Simulation summary

| Formula | Space group | Theory | Remark | Formation energy per atom [eV per atom] |
|---|---|---|---|---|
| ordered Zn0.75Cd0.25Se0.125Te0.875 | Pmm2 | WC | doubtful: it includes the strain energy of another functional's geometry | -0.40 |
| SnMg2Ge2O8 | C2/m | r2SCAN | - | -2.19 |